First-principles data

Task: estimate the r²SCAN+rVV10 result for a C atom (in C2H3O2; bonded to 2 O and C) of reacted acetic acid (split into C2H3O2 (on Ta) and H (on O)) on OH-terminated amorphous Ta2O5 (4.7 OH nm⁻²) (adsorption density 0.79 nm⁻²) (remark: one small patch, and a learned potential made the glass; the surface is metastable, as it has a lower form; other products may be lower).
Answer: smallest bond length d(C–O) 1.23 Å, maximum C–O bond length 1.30 Å, d(C–C) 1.50 Å and z − z(top heavy atom of the adsorbate-free surface) -0.8 Å